First-principles data

Calculations on Ta2Ru2CN3 (C2/m) with MACE-MPA-0 (machine-learned potential) (remark: doubtful: it relaxed to a cell whose proportions differ from the given one's by over 8%) yield an incompressibility of 240 GPa.